Hf5NbC6 in C2/m, +2% biaxial strain in the (001) plane, other dimensions held
functional: r²SCAN
DOS within ~0.4 eV of E<sub>F</sub>: 0.165 states/eV per atom
mean in-plane stress (negative in compression): 12.12 GPa